DFT results

With r2SCAN+U, we obtain for Co1 O5 Zn4 [P3m1, #156] a volume of 11.8 Å³ per atom.